HSE06@PBE run on SiGe₅ (space group I4̄m2), (100) face, 8.0-Å-thick slab passivated with hydrogen finished: calculated band gap = 1.83 eV
GGA-PBEsol run on ScVSi₂ (space group Pmc2₁), (010) face, 5.0 Å thick layer finished: calculated band gap = 0.00 eV